Simulation summary

## zinc on the silicon site near the interface of a-SiO$_{2}$ on a-InGaZnO$_{4}$, interface 1, depth 1.1 Å into a-SiO$_{2}$, 4 oxygen neighbors
DFT-HSE06 results
remark: one site in one model; includes a wider rearrangement of the stack; involves a charge at which the stack's own anions bond to each other; not converged with the cell's size; this method missed its lab check; includes rebonding
Franck–Condon (vertical) transition level from charge +1 to 0, above E$_{v}$ of a-InGaZnO$_{4}$: 2.57 eV
structural relaxation energy after vertical charging, q = +1 to q = 0: 1.93 eV
Franck–Condon (vertical) transition level from charge 0 to +1, above E$_{v}$ of a-InGaZnO$_{4}$: -0.10 eV
structural relaxation energy after vertical charging, q = 0 to q = +1: 0.73 eV
mass-weighted structural difference between the equilibrium geometries in charge states +1 and 0: 37.6 amu^½ Å

## gallium on the hafnium site near the interface of a-HfO$_{2}$ on a-InGaZnO$_{4}$, interface 2, depth 0.6 Å into a-HfO$_{2}$, 8 oxygen neighbors
DFT-HSE06 results
remark: one site in one model; a metastable level; this method missed its lab check; includes rebonding
Franck–Condon (vertical) transition level from charge 0 to -1, above E$_{v}$ of a-InGaZnO$_{4}$: 3.17 eV
structural relaxation energy after vertical charging, q = 0 to q = -1: 1.72 eV
Franck–Condon (vertical) transition level from charge -1 to 0, above E$_{v}$ of a-InGaZnO$_{4}$: 0.36 eV
structural relaxation energy after vertical charging, q = -1 to q = 0: 1.09 eV
mass-weighted structural difference between the equilibrium geometries in charge states 0 and -1: 9.2 amu^½ Å